DFT results

- TaFeSr2O6 (space group P2_1/c): r2SCAN+U (remark: without LO-TO splitting) top optical phonon 838 cm⁻¹
- In2SrP2 (space group R-3m), electrons: HSE06 + SOC Seebeck coefficient at 300 K (doping 1e+18 per cm³) -214 μV/K, Seebeck coefficient at 300 K (doping 1e+19 per cm³) -74 μV/K, Seebeck coefficient at 300 K (doping 1e+20 per cm³) -110 μV/K, Seebeck coefficient at 300 K (doping 1e+21 per cm³) -56 μV/K